Simulation summary

[r²SCAN] MgNb2O4 (space group Pnnm): ε(0) = 11.8